DFT results

According to PET-OMat-S (machine-learned potential), GaB2 (No. 191) has a volume of 9.8 Å³ per atom. According to hybrid DFT (HSE06), ordered In0.5Al0.5P0.25As0.75 (No. 156) has a volume of 24.9 Å³ per atom.